Simulation summary

Q: What does DFT (r2SCAN) give for Rh5Co (P4/mmm) (at 3 GPa) (remark: doubtful)?
A: The average DOS within approximately ±0.4 eV of the Fermi level is 1.239 states/eV per atom and the maximum zone-centre phonon frequency ω_max of the modelled cell is 249.3 cm⁻¹.

Q: What does DFT (r2SCAN) give for Nb2IrCu (P4/mmm)?
A: The V/N is 15.5 Å³ per atom.

Task: estimate the MEAM (force field) result for L12 FePd3 (+1.5% (110) biaxial strain) (remark: without LO-TO splitting).
Answer: highest phonon wavenumber at q = 0 (without LO–TO splitting) 195 cm⁻¹

Task: estimate the DFT (r2SCAN) result for Zn2PSe4 (I-42m).
Answer: ΔE_f -0.36 eV/atom